DFT results

r2SCAN+rVV10 with HSE06 band edges run on cubic LiCl(100) deposited on tetragonal CuBSe2(101), coincidence cell 2 finished: valence band discontinuity ΔE_v (positive if higher in LiCl) = -3.69 eV, conduction band discontinuity ΔE_c (positive if higher in LiCl) = 1.86 eV
r2SCAN+rVV10 with HSE06 band edges run on orthorhombic CaBr2(010) deposited on tetragonal SrAu2O4(112) finished: valence band discontinuity ΔE_v (positive if higher in CaBr2) = -0.383 eV, conduction band discontinuity ΔE_c (positive if higher in CaBr2) = 2.37 eV
r2SCAN+rVV10 with HSE06 band edges run on trigonal MgCl2(0001) deposited on InSe(0001) (P63/mmc) finished: valence band discontinuity ΔE_v (positive if higher in MgCl2) = -3.25 eV, conduction band discontinuity ΔE_c (positive if higher in MgCl2) = 2.63 eV
r2SCAN+rVV10 with HSE06 band edges run on cubic TlBr(110) deposited on cubic Si(110) finished: valence band discontinuity ΔE_v (positive if higher in TlBr) = -1.34 eV, conduction band discontinuity ΔE_c (positive if higher in TlBr) = -0.606 eV
r2SCAN+rVV10 with HSE06 band edges run on P63mc BeO(10-10) on P4/mmm Ca3BN3(100) finished: valence band discontinuity ΔE_v (positive if higher in BeO) = -5.22 eV, conduction band discontinuity ΔE_c (positive if higher in BeO) = 3.09 eV
r2SCAN+rVV10 with HSE06 band edges run on Fm-3m MgO(100) on I4/mmm Ca4As2O(001) finished: valence band discontinuity ΔE_v (positive if higher in MgO) = -2.90 eV, conduction band discontinuity ΔE_c (positive if higher in MgO) = 1.94 eV
r2SCAN+rVV10 with HSE06 band edges run on Pm-3m KMgF3(110) on Pm-3m SrTiO3(110), fit 2 finished: valence band discontinuity ΔE_v (positive if higher in KMgF3) = -3.36 eV, conduction band discontinuity ΔE_c (positive if higher in KMgF3) = 3.10 eV
r2SCAN+rVV10 with HSE06 band edges run on cubic ScF3(110) deposited on hexagonal MoS2(0001) finished: valence band discontinuity ΔE_v (positive if higher in ScF3) = -6.90 eV, conduction band discontinuity ΔE_c (positive if higher in ScF3) = 0.451 eV
r2SCAN+rVV10 with HSE06 band edges run on rhombohedral MgTiO3(01-12) deposited on α-Cr2O3(01-12), coincidence cell 2 finished: valence band discontinuity ΔE_v (positive if higher in MgTiO3) = -1.12 eV, conduction band discontinuity ΔE_c (positive if higher in MgTiO3) = -0.401 eV
r2SCAN+rVV10 with HSE06 band edges run on cubic ScF3(110) deposited on cubic GaAs(110) finished: valence band discontinuity ΔE_v (positive if higher in ScF3) = -6.17 eV, conduction band discontinuity ΔE_c (positive if higher in ScF3) = 1.32 eV
r2SCAN+rVV10 with HSE06 band edges run on zircon-type HfSiO4(101) deposited on hexagonal BN(0001) finished: valence band discontinuity ΔE_v (positive if higher in HfSiO4) = 0.0629 eV, conduction band discontinuity ΔE_c (positive if higher in HfSiO4) = 1.84 eV
r2SCAN+rVV10 with HSE06 band edges run on Fm-3m GeTe(100) on Pa-3 PtP2(100) finished: valence band discontinuity ΔE_v (positive if higher in GeTe) = 0.859 eV, conduction band discontinuity ΔE_c (positive if higher in GeTe) = -0.617 eV
r2SCAN+rVV10 with HSE06 band edges run on rock-salt LiH(100) deposited on hexagonal CuAlO2(10-10) finished: valence band discontinuity ΔE_v (positive if higher in LiH) = 0.284 eV, conduction band discontinuity ΔE_c (positive if higher in LiH) = 0.744 eV
r2SCAN+rVV10 with HSE06 band edges run on trigonal MgBr2(0001) deposited on orthorhombic Sc2Se3(001) finished: valence band discontinuity ΔE_v (positive if higher in MgBr2) = -2.79 eV, conduction band discontinuity ΔE_c (positive if higher in MgBr2) = 1.42 eV
r2SCAN+rVV10 with HSE06 band edges run on tetragonal AgInS2(101) deposited on cubic CdSe(110), coincidence cell 2 finished: valence band discontinuity ΔE_v (positive if higher in AgInS2) = 0.0916 eV, conduction band discontinuity ΔE_c (positive if higher in AgInS2) = 0.155 eV
r2SCAN+rVV10 with HSE06 band edges run on PbFCl-type CaHBr(001) deposited on trigonal CaMg2Sb2(0001) finished: valence band discontinuity ΔE_v (positive if higher in CaHBr) = -4.08 eV, conduction band discontinuity ΔE_c (positive if higher in CaHBr) = -0.105 eV
r2SCAN+rVV10 with HSE06 band edges run on cubic KMgF3(100) deposited on c-BN(100) finished: valence band discontinuity ΔE_v (positive if higher in KMgF3) = -4.87 eV, conduction band discontinuity ΔE_c (positive if higher in KMgF3) = -0.861 eV
r2SCAN+rVV10 with HSE06 band edges run on cubic NaCl(100) deposited on cubic SnTe(100) finished: valence band discontinuity ΔE_v (positive if higher in NaCl) = -3.49 eV, conduction band discontinuity ΔE_c (positive if higher in NaCl) = 2.95 eV
r2SCAN+rVV10 with HSE06 band edges run on cubic PbS(110) deposited on cubic CdS(110), coincidence cell 2 finished: valence band discontinuity ΔE_v (positive if higher in PbS) = 1.43 eV, conduction band discontinuity ΔE_c (positive if higher in PbS) = -0.232 eV
r2SCAN+rVV10 with HSE06 band edges run on cubic BaTe(100) deposited on rhombohedral RbLaO2(0001) finished: valence band discontinuity ΔE_v (positive if higher in BaTe) = -1.28 eV, conduction band discontinuity ΔE_c (positive if higher in BaTe) = -3.98 eV
r2SCAN+rVV10 with HSE06 band edges run on rock-salt LiF(100) deposited on rhombohedral MgCN2(11-20) finished: valence band discontinuity ΔE_v (positive if higher in LiF) = -4.12 eV, conduction band discontinuity ΔE_c (positive if higher in LiF) = 2.70 eV
r2SCAN+rVV10 with HSE06 band edges run on P-6m2 GaSe(0001) on R-3m Ba3V2O8(0001) finished: valence band discontinuity ΔE_v (positive if higher in GaSe) = 0.327 eV, conduction band discontinuity ΔE_c (positive if higher in GaSe) = -3.23 eV
r2SCAN+rVV10 with HSE06 band edges run on cubic NaCl(100) deposited on rhombohedral RbNdS2(10-14) (remark: 4f levels left out) finished: valence band discontinuity ΔE_v (positive if higher in NaCl) = -2.25 eV, conduction band discontinuity ΔE_c (positive if higher in NaCl) = 1.36 eV
r2SCAN+rVV10 with HSE06 band edges run on Pbam Pb3O4(100) on Pnma SrGd2O4(001), fit 2 (remark: 4f levels left out) finished: valence band discontinuity ΔE_v (positive if higher in Pb3O4) = 0.772 eV, conduction band discontinuity ΔE_c (positive if higher in Pb3O4) = -2.57 eV